Calculated properties

compound  case  functional  remark  result
aqueous cleavage of the Si-N bond of SiCl(OH)2-NHSiH3 (a cluster model of nitride with leftover Cl) by H3PO4 with H3O⁺  3 extra explicit H2O, [preassociated etchant] = 1 M, associative mechanism  ωB97M-V/C-PCM//B3LYP-D4  this method missed its lab check; the change with temperature is unreliable; ωB97M-V's Si-N barriers are far below those from measured etch rates  log10 of the Eyring rate per bond in s⁻¹ (80 °C, 1 mol/L of preassociated etchant) 5.2; log10 of the Eyring rate per bond in s⁻¹ (160 °C, 1 mol/L of preassociated etchant) 4.6
monoclinic HfO₂(-111) hydroxylated to 2.3 bridged and 2.3 terminal OH groups/nm²  surface O atom (bonded to H and Hf, and to Al of the adsorbate; 0.4 Å above the adsorbate-free surface's top heavy atom) beside intact adsorbed AlHMe2, at a coverage of 0.76/nm²  HSE06 ΔSCF on r2SCAN+rVV10 geometries  its lab check passed, but had no case like this; a bond of the surface opens  core-level O 1s binding energy (from the vacuum level of the adsorbate-free surface, calibrated to one measured line) 537.11 eV; core-level O 1s binding-energy shift (relative to the substrate's own line) 1.91 eV
elementary step Al(CH₃)₃F* + RuF₄* → Al(CH₃)₂F* + Ru(CH₃)F₄* on Al/Ru-terminated RuAl(110)  -  RPBE//rev-vdW-DF2  this method puts whole depositions too far uphill; a bond is so stretched that an adsorbate may be little more than its pieces  reaction energy (each species adsorbed separately) -0.69 eV
m-ZrO₂  defect pair of Zr-site Ga and O-site N, charge +1, spin 1/2, on the O site with 3 Zr at a mean 2.09 Å, about C1 symmetry, nucleus: O with 3 Zr at 2.11 to 2.22 Å, 2.73 Å from the atom with the most spin  HSE06  this charge is never the stable one  isotropic ¹⁷O hyperfine coupling a -5.49 MHz; axial ¹⁷O hyperfine coupling b (A∥ = a + 2b) -3.73 MHz; quadrupole coupling eQVzz/h of ¹⁷O -0.47 MHz; field-gradient asymmetry η 0.71; net spin on the atom (in its Voronoi cell) 0.020 electrons; net s spin on the atom (in its PAW sphere) 0.001 electrons